Simulation summary

crystal & space group & functional & remark & energy of mixing from SrHfZn4Sb4 and SrHfCd4Sb4 in the P2/m structure [meV/atom] \\
\hline
SrHfZn2Cd2Sb4 & P2/m & GGA-PBE & doubtful: it includes the strain energy of another functional's geometry & 5.308 \\